{"formula": "polar orthorhombic (Pca21) ZrO2 with uncompensated vacancies on 3.12% of the O sites", "case": "(111) film at 0% biaxial strain, Zr32O62 cell", "xc": "LDA", "remark": "not checked against measurements", "lattice constant a [Å]": 5.210, "lattice constant b [Å]": 5.017, "lattice constant c [Å]": 5.008}
{"formula": "Ru(0001) (clean surface)", "case": "F atom (bonded to C) of intact adsorbed CF2, at a coverage of 0.99/nm²", "xc": "PBEsol ΔSCF on r2SCAN+rVV10 geometries", "remark": "its lab check passed, but had no case like this", "core-level F 1s binding energy (from the Fermi level, calibrated to one measured line) [eV]": 685.58}
{"formula": "wurtzite AlN co-doped with Ca (16.7% of cation sites) and Ti (16.7% of cation sites)", "case": "(0001) epitaxial film, +3% biaxial strain, alloy modeled by one Al32Ca8Ti8N48 SQS", "xc": "r2SCAN+rVV10", "mean Born effective charge of Al (perpendicular to c) [e]": 2.68, "mean Born effective charge of Al (along c) [e]": 2.83, "mean Born effective charge of Ca (perpendicular to c) [e]": 2.16, "mean Born effective charge of Ca (along c) [e]": 2.30, "mean Born effective charge of Ti (perpendicular to c) [e]": 3.39, "mean Born effective charge of Ti (along c) [e]": 3.71}
{"formula": "TiSi2", "sg": "Fddd", "case": "C54 structure, axes b < a < c, in uniaxial strain normal to (001), lateral lattice held", "xc": "r2SCAN", "true tensile stress (at 1.2% tensile strain) [GPa]": 5.02, "true tensile stress (at 3% tensile strain) [GPa]": 11.5, "true tensile stress (at 6% tensile strain) [GPa]": 19.3, "true tensile stress (at 9% tensile strain) [GPa]": 25.0}
{"formula": "Al", "sg": "Fm-3m", "case": "interstitial O at the intrinsic stacking fault on (111), relative to its lowest site in the bulk", "xc": "r2SCAN (VASP)", "remark": "not checked against measurements", "site energy (0.7 Å from the fault's middle, beside 4 Al) [eV]": 0.157, "site energy (1.6 Å from the fault's middle, beside 4 Al) [eV]": 0.183, "site energy (2.9 Å from the fault's middle, beside 4 Al) [eV]": -0.001, "site energy (4.1 Å from the fault's middle, beside 4 Al) [eV]": 0.008}
{"formula": "Mo(110) surface with a 1/2 ML (2×1) oxygen overlayer in threefold sites", "case": "Ta atom (in C8H24N4Ta; bonded to 4 N, and to 2 O of the surface) of reacted Ta(NMe2)5 (split into C8H24N4Ta (on Mo and O) and C2H6N (on Mo)), at a coverage of 0.89/nm²", "xc": "PBEsol ΔSCF on r2SCAN+rVV10 geometries", "remark": "its lab check passed, but had no case like this; its calibration, in a metal, may not carry over; other products may be lower; less sure for a transition metal in a compound", "core-level Ta 4f7/2 binding energy (from the Fermi level, calibrated to one measured line) [eV]": 24.80}
{"formula": "a 4-atom Rh cluster on bare wurtzite ZnO(10-10)", "case": "lowest form found, unreacted with the surface", "xc": "HSE06+D3(BJ)//r2SCAN+rVV10", "remark": "the same calculation in r2SCAN+rVV10 missed its lab check; rests on an intact structure that is metastable against reacting with the surface; its magnetic state differs between methods", "energy to split into adsorbed clusters of 2 and 2 atoms [eV]": 1.79}
{"formula": "reduced-density amorphous InGaZnO4 (ρ = 5.53 g cm⁻³)", "case": "O atom (bonded to 1 In, 1 Ga and 1 Zn; 3.84 Å from the defect) at interstitial H (charge -1; as a hydroxyl; nearest metals In at 2.5 Å, In at 2.7 Å, Ga at 2.9 Å, In at 3.0 Å and Ga at 3.0 Å)", "xc": "r2SCAN", "remark": "such values missed their lab check; a learned potential made the glass; it may ionize in a larger cell; metals trap two of the electrons, and in HSE06 such forms are almost never as stable as charge +1", "quadrupole coupling C_Q of ¹⁷O [MHz]": 5.01, "field-gradient asymmetry η": 0.69}
{"formula": "electron-induced loss of a singly charged bromine cation from gas-phase MoBr(CO)3 leaving neutral Mo(CO)3 and 2 free electrons", "xc": "CCSD(T)//ωB97X-D3(BJ)", "remark": "not checked against measurements", "thermochemical threshold energy at 0 K [eV]": 14.70}
{"formula": "Co(0001) (clean surface)", "case": "surface Co atom (bonded to H and 9 Co, and to B of the adsorbate; level with the adsorbate-free surface's top heavy atom; one of 2 alike) beside reacted B2H6 (split into B2H5 (on Co) and H (on Co)), at a coverage of 1.19/nm²", "xc": "r2SCAN ΔSCF on r2SCAN+rVV10 geometries", "remark": "its lab check passed, but had no case like this; other products may be lower; about the mean of a spin-split line", "core-level Co 2p3/2 binding-energy shift (relative to the substrate's own line) [eV]": 0.01, "initial-state part of the Co 2p3/2 shift (relative to the substrate's own line) [eV]": -0.11, "final-state (screening) part of the Co 2p3/2 shift (relative to the substrate's own line) [eV]": 0.12}
{"formula": "gaseous ZnMeI", "case": "name: iodo(methyl)zinc", "xc": "B2GP-PLYP-D3(BJ)//ωB97X-D3(BJ)", "vertical ionization energy [eV]": 9.42}
{"formula": "cubic diamond (carbon)", "case": "interstitial argon (Ar_{i}) diffusion, path: the lowest for long-range travel, charge 0", "xc": "r2SCAN", "remark": "this method missed its lab check", "lowest principal value of the saddle's elastic dipole less the ground state's orientation average (positive if it expands the crystal) [eV]": -33.3, "middle principal value of the saddle's elastic dipole less the ground state's orientation average (positive if it expands the crystal) [eV]": -13.5, "highest principal value of the saddle's elastic dipole less the ground state's orientation average (positive if it expands the crystal) [eV]": 57.0}